DFT results

Crystal; Symmetry; Case; Method; Remark; Result
monoclinic W₂AlGaS₈; Cm; +6.75% shear strain between [010] and [100]; PET-OMat-S (machine-learned potential); -; "energy difference ΔE with respect to the unstrained lattice 9.091 meV/atom; τ 2.216 GPa"
tetragonal InSn; P4/mmm; -2% uniaxial strain along [100]; r2SCAN meta-GGA; doubtful: the k-mesh, or the interpolation on it, may be too coarse; "energy difference ΔE with respect to the unstrained lattice 2.554 meV/atom; uniaxial normal stress (compression negative) -1.447 GPa"
tetragonal Mg₃BN₃; P4/mmm; -2% biaxial strain in the (001) plane; r2SCAN meta-GGA; -; "energy difference ΔE with respect to the unstrained lattice 8.815 meV/atom; mean in-plane stress (negative in compression) -6.669 GPa"
zincblende CdSe; F-43m; +3% uniaxial strain along [111]; SevenNet-0 (machine-learned potential); -; "energy difference ΔE with respect to the unstrained lattice 3.996 meV/atom; uniaxial normal stress (compression negative) 1.455 GPa"
Ge3SeTe2; P3m1; -1.2% biaxial strain in the (0001) plane; GGA-PBEsol; -; "energy difference ΔE with respect to the unstrained lattice 2.398 meV/atom; mean in-plane stress (negative in compression) -1.313 GPa"
orthorhombic CsRbTe₂; Pmc2₁; +1% biaxial strain in the (001) plane; PET-OMat-S+D3(BJ) (machine-learned potential); -; "energy difference ΔE with respect to the unstrained lattice 0.595 meV/atom; mean in-plane stress (negative in compression) 0.223 GPa"
tetragonal Cs₂MgH₄; I4/mmm; +1.6% uniaxial strain along [100]; GGA-PBEsol; -; "energy difference ΔE with respect to the unstrained lattice 0.509 meV/atom; uniaxial normal stress (compression negative) 0.539 GPa"
cubic MgZn₃Te₄; P-43m; +1.5% biaxial strain in the (110) plane; DFT-LDA; -; "energy difference ΔE with respect to the unstrained lattice 3.337 meV/atom; mean in-plane stress (negative in compression) 1.210 GPa"
CaF2; Fm-3m; -2.25% uniaxial strain along [111], other dimensions held; GGA-PBEsol; -; "energy difference ΔE with respect to the unstrained lattice 3.657 meV/atom; uniaxial normal stress (compression negative) -3.200 GPa"
CdN6; C2; +1.2% uniaxial strain along [100]; SevenNet-l3i5+D3(BJ) (machine-learned potential); -; "energy difference ΔE with respect to the unstrained lattice 0.195 meV/atom; uniaxial normal stress (compression negative) 0.376 GPa"
SiC; P42/mnm; +1.6% biaxial strain in the (001) plane; MACE-MPA-0 (machine-learned potential); -; "energy difference ΔE with respect to the unstrained lattice 7.876 meV/atom; mean in-plane stress (negative in compression) 7.052 GPa"
chalcopyrite AgInS2; I-42d; +4.5% shear strain between [100] and [001]; OFR2; -; "energy difference ΔE with respect to the unstrained lattice 2.802 meV/atom; τ 0.896 GPa"
monoclinic Ge₃O₄; P2₁/c; +1.5% uniaxial strain along [001]; rVV10; -; "energy difference ΔE with respect to the unstrained lattice 1.018 meV/atom; uniaxial normal stress (compression negative) 1.665 GPa"
monoclinic BeCdSn₂SbAs₃; Cm; -1.2% biaxial strain in the (001) plane; r2SCAN meta-GGA; -; "energy difference ΔE with respect to the unstrained lattice 2.105 meV/atom; mean in-plane stress (negative in compression) -1.079 GPa"
cubic In₄AsP₃; Pm-3m; +1% uniaxial strain along [110]; HSE06 hybrid DFT; -; "energy difference ΔE with respect to the unstrained lattice 0.473 meV/atom; uniaxial normal stress (compression negative) 0.824 GPa"
tetragonal NaLi₂AgI₄; I-42m; -4.5% uniaxial strain along [110], other dimensions held; r2SCAN meta-GGA; -; "energy difference ΔE with respect to the unstrained lattice 5.330 meV/atom; uniaxial normal stress (compression negative) -1.076 GPa"
monoclinic AlIn₃NP₃; Cm; +1.2% shear strain between [100] and [010]; PET-MAD-S 1.6 (machine-learned potential); -; "energy difference ΔE with respect to the unstrained lattice 0.258 meV/atom; τ 0.344 GPa"
triclinic CaGe₂O₅; P-1; +2% biaxial strain in the (100) plane, other dimensions held; r2SCAN+D3(BJ)-ATM; -; "energy difference ΔE with respect to the unstrained lattice 10.04 meV/atom; mean in-plane stress (negative in compression) 6.844 GPa"
orthorhombic Zn₄SSe₂Te; Pmm2; +1.2% shear strain between [100] and [010]; PET-MAD-S 1.6 (machine-learned potential); -; "energy difference ΔE with respect to the unstrained lattice 0.199 meV/atom; τ 0.231 GPa"
monoclinic Sc₃Se₂S₂; C2/m; +2% biaxial strain in the (001) plane; MACE-MPA-0 (machine-learned potential); -; "energy difference ΔE with respect to the unstrained lattice 7.025 meV/atom; mean in-plane stress (negative in compression) 2.514 GPa"
tetragonal Pt₅Au; P4/mmm; +2.4% biaxial strain in the (001) plane; GGA-PBEsol; doubtful; energy difference ΔE with respect to the unstrained lattice 8.242 meV/atom
tetragonal Ti₄RuPd; P4/mmm; -3% biaxial strain in the (001) plane; PET-MAD-S 1.6 (machine-learned potential); -; "energy difference ΔE with respect to the unstrained lattice 11.56 meV/atom; mean in-plane stress (negative in compression) -3.741 GPa"
tetragonal Li₂ClI; I-42d; -1.5% biaxial strain in the (001) plane; GGA-PBEsol; -; "energy difference ΔE with respect to the unstrained lattice 0.642 meV/atom; mean in-plane stress (negative in compression) -0.276 GPa"
monoclinic GaNbO₄; C2/m; +3% biaxial strain in the (010) plane; PET-MAD-S 1.6 (machine-learned potential); -; "energy difference ΔE with respect to the unstrained lattice 17.83 meV/atom; mean in-plane stress (negative in compression) 7.069 GPa"